CaPdSn₆ (space group #123) was studied in PBEsol, where its V/N equals 27 Å³/atom.